Compound  Symmetry  Case  Method  Total magnetic moment of the 1-atom cell at a tensile strain of 0% [μ_B]  Total magnetic moment of the 1-atom cell at a tensile strain of 1% [μ_B]  Total magnetic moment of the 1-atom cell at a tensile strain of 2.5% [μ_B]  Total magnetic moment of the 1-atom cell at a tensile strain of 5% [μ_B]
cubic Co  Fm-3m, No. 225  tensile axis ∥ [110], all other σij = 0  PBEsol  1.61  1.61  1.62  1.63